Calculated properties

Q: What does r2SCAN+rVV10 give for one Cl2 molecule in densified amorphous SiO2 (at one cell's lowest site, centred 2.48 Å from the nearest atom of the undisturbed glass, closest contact Cl to O 2.78 Å) (remark: not checked against measurements; the glass is a bond-switching model; for the intact gas, which may also react with the glass)?
A: The solution energy (relative to the free gas, negative if bound) is 0.22 eV and the zero-point energy correction to the solution energy is 0.04 eV.